r2SCAN+rVV10 run on BaS4Sn3 (space group #166) finished: average volume per atom = 26.4 A^3/atom
r2SCAN meta-GGA run on Mg2O6SbSc (space group #146) finished: average volume per atom = 11.0 A^3/atom